First-principles data

RbCuO in Cmcm / HSE12s / highest Gamma-point phonon wavenumber of the calculated cell: 629.3 cm⁻¹
YScO₃ in R3c, No. 161 / DFT-PBEsol / highest Gamma-point phonon wavenumber of the calculated cell: 640.0 cm⁻¹